Simulation summary

Calculations on a Si atom (bonded to 1 H at 1.70 Å and 4 Si at 2.32 to 2.46 Å; bonded to the added H; 7.9 Å into the Si from the interface) at interstitial H (charge -1; 9.0 Å into the Si from the interface) in a stack of SiO2 on Si(001) under 1.5% biaxial compression with r2SCAN ΔSCF on HSE06 geometries (remark: atoms' shifts narrowly missed their lab check; one small model of the interface; the frozen core made Si's shifts 12% too large in test molecules) yield a Si 2p BE shift (zero at the mean line inside defect-free Si) of -0.46 eV.